First-principles data

Crystal, Space group, System, Theory, Result
SrPdMnSiGe, C2, -, HISS, "near-Fermi-level density of states (DOS, window half-width ≈ 0.4 eV) 0.311 states/eV per atom; DOS spin polarization near EF 15.51 %; largest atomic spin magnetic moment 4.405 Bohr magnetons"
RbHS, P21/m, -, HSE06 hybrid DFT, mean atomic volume 27 Å³ per atom
Hf2RuAu, Fm-3m, constrained to the Hf2RuCu lattice, DFT-LDA, "near-Fermi-level density of states (DOS, window half-width ≈ 0.2 eV) 0.696 states/eV per atom; average band velocity magnitude at EF 5.467 10⁵ m/s"
BaIn2PbCl6, R3, -, DFT (PBEsol), calculated smallest direct gap 3.095 eV
Ta2V3W, R-3m, -, r2SCAN meta-GGA, heat of formation -0.2 eV/atom
KCdF2Br, P4/mmm, -, HSE06 hybrid DFT, calculated smallest direct gap 4.721 eV; hole effective mass mh* harmonically averaged over directions 0.685 m_0
CsK4H5, C2/m, -1.5% biaxial strain in the (001) plane, GW (G₀W₀@PBEsol), calculated bandgap 5.0 eV
CaIn2GaAl, I-4m2, -, DFT (PBEsol), frequency of the lowest Γ-point optical mode (negative values denote imaginary frequencies) -50.05 cm^-1
SrNb2Si2C, P4/mmm, -, SOGGA11, heat of formation -0.5 eV/atom
TaGe, I41md, -, HISS, calculated bandgap 0.0 eV
Ta2V4CN2, C2, constrained to the Ta2Nb4CN2 lattice, r2SCAN meta-GGA, calculated bandgap 0.0 eV
BaAg2SiS2Te2, C2, -, r2SCAN-L, electron effective mass m* 0.54 m_0